Computed values

- tetragonal Pr<sub>2</sub>O<sub>2</sub>Te (102) deposited on trigonal AgScSe<sub>2</sub> (10-14): r2SCAN+rVV10 separation work 1.38 J/m^2, closest atomic contact across the interface 1.99 angstrom, interface dipole barrier -1.41 eV
- Fm-3m PrN(100) on Fd-3m Si(100), fit 3: r2SCAN+rVV10 closest atomic contact across the interface 1.78 angstrom, interface dipole barrier -1.89 eV
- In<sub>2</sub>AlN<sub>3</sub> (Cmc2<sub>1</sub>, orthorhombic): DFT-HSE06 N<sub>v</sub>*K* (electrons, HSE06) 0.9, HSE06 conduction-band effective mass in the light-mass direction 0.19 m_e, m<sub>e</sub>* (HSE06, heaviest direction) 0.19 m_e, minimum vertical separation between the two lowest conduction bands near the CBM (HSE06) 2.72 eV, assured electron complexity factor (HSE06) 0.9, assured conduction-band density of states effective mass at the HSE06 level 0.18 m_e
- β′-TaRu (101) deposited on cubic Cu<sub>3</sub>TaS<sub>4</sub> (110): r2SCAN+rVV10 (remark: this method failed a lab check: work of separation) separation work 2.29 J/m^2